Zn₃HgCdSe₅ (Imm2, no. 44), (100) slab, slab thickness = 4.1 Å / GGA-PBEsol / E_surf 0.3 J/m^2
MnV₁₀ (C2/m, no. 12) / LDA / density of states within about 0.4 eV of the Fermi energy 1.420 states/eV per atom
Sn₅GeS₆, 2D slab / MACE-MPA-0 (machine-learned potential) / E_mix (reference: GeS and SnS sheets of the same type) 1.067 meV/atom
GaSiO₃ (P3̄1m, no. 162), (112̄0) slab, slab thickness = 7.0 Å / TASK / E_vac − E_VBM 7.6 eV
Al₁₀MgO₁₆ (R3m, no. 160), neutral Mg-on-Al antisite (site 3 of 6), 27-atom supercell / RS-DDH / computed largest spacing between adjacent energy levels near the Fermi level 6.769 eV / computed HOMO-LUMO energy gap ΔEHL 0.000 eV / net magnetic moment of the simulation cell (spin only) 1 Bohr magnetons / largest local magnetic moment (spin contribution) 0.138 Bohr magnetons
B8 magnesium telluride, (112̄0) slab, slab thickness = 6.3 Å / HSE / E_surf 0.5 J/m^2
Sc₈Y (I4/mmm, no. 139), (110) slab, slab thickness = 6.9 Å / HSE / E_vac − EF 2.8 eV
Au₂Pd₂Mo (P3̄m1, no. 164), (101̄0) slab, slab thickness = 7.2 Å / vdW-DF3-opt2 / E_vac − EF 5.2 eV
UAsTe (P4/nmm, no. 129) / r²SCAN / density of states within about 0.4 eV of the Fermi energy 1.012 states/eV per atom / spin polarization ratio near the Fermi energy 82.19 % / largest local magnetic moment (spin contribution) 2.423 Bohr magnetons [experiment: UAsTe (I4/mmm): ordered moment = 1.29 μB (for U, neutron diffraction)]
V₅Ti, (110)-oriented slab, film thickness ~14 Å, {211}-oriented with respect to the parent cubic axes, Cr in place of the outermost V / r²SCAN / computed bandgap energy 0.0 eV
YbFe4Ge2 (P42/mnm), (001) surface, 9.4 Å film / BEEF-vdW / E_vac − EF 4.3 eV
Rh₂CaP₂ (I4/mmm, no. 139), As substitutional on P, with 10% arsenic / r²SCAN / unit-cell parameter a 4.028 Å / cell parameter along the c axis 9.749 Å / mean dopant-site bond length (CN = 5) 2.463 Å / volume change per atom 1.513 %
SrTa4O11 (P6322) / HSE / E_form -3.1 eV/atom
Ag₅MgSr (I4̄m2, no. 119), (100) slab, slab thickness = 7.2 Å / HISS / computed bandgap energy 0.0 eV
Cu₂AgCo₂ (P3m1, no. 156) / GGA-PBEsol / E_form 0.2 eV/atom
ZnPrSbO (P4/nmm, no. 129) / HSE / computed bandgap energy 1.0 eV
In3GaN2As2 (Cm), (010) surface, 7.7 Å film / r2SCAN+D4 (remark: doubtful: it includes the strain energy of another functional's geometry) / E_surf 0.8 J/m^2
L12 Co₃V, Nb substitutional on Co, with 16.7% niobium / BEEF-vdW / density of states within about 0.4 eV of the Fermi energy 1.112 states/eV per atom
AlAuNb (P6̄m2, no. 187), Ge substitutional on Al, on 1 of 12 sublattice sites / r²SCAN / energy of substitution 0.5 eV
Zn₅Au (P2₁/m, no. 11), (010) slab, slab thickness = 4.0 Å / HSE12s (remark: doubtful) / E_vac − EF 3.8 eV
CoV₁₁ (Immm, no. 71), (001) slab, slab thickness = 12.3 Å / r2SCAN+rVV10 / density of states within about 0.2 eV of the Fermi energy 1.218 states/eV per atom
HfCu₂SSe₂ (C2/m, no. 12), (001) slab, slab thickness = 13.3 Å / GGA-PBEsol / computed lowest direct band-gap energy E_dir 0.427 eV
AuAg5 (P4/mmm), (110) surface, 4.1 Å film / TM / computed bandgap energy 0.0 eV
BaCaZn (P21/m) / GGA-PBEsol / volume 36 Å³ per atom
MoWS₂Se₂, 2D slab / N12 (remark: doubtful) / EA 3.4 eV
Nb4W2C5 (C2), V substituting for W, 25% V / GGA-PBEsol / density of states within about 0.4 eV of the Fermi energy 0.399 states/eV per atom
ZnCa₃O₄ (Cmmm, no. 65) / HSE / computed largest spacing between adjacent energy levels near the Fermi level 4.607 eV / computed HOMO-LUMO energy gap ΔEHL 4.607 eV
Zn₂Hg₂S₃Te (P3m1, no. 156), (112̄0) slab, slab thickness = 8.1 Å / HSE (remark: doubtful: it includes the strain energy of another functional's geometry) / E_surf 0.1 J/m^2
AgCo₃ (Pmmn, no. 59) / GGA-PBEsol / bulk elastic modulus 180 GPa
HgAlGa3Sb4Te (Pm) / SevenNet-l3i5 (machine-learned potential) / volume 31 Å³ per atom
Al₃GaIn₂Sb₆ (P4̄m2, no. 115), neutral interstitial F atom, 24 atoms per supercell, pure elements as reference / HSE (remark: doubtful: it includes the strain energy of another functional's geometry) / energy of formation -2.5 eV
NaCl-type scandium monosulfide, O substitutional on S, on 1 of 16 sublattice sites / SOGGA / energy of substitution -1.0 eV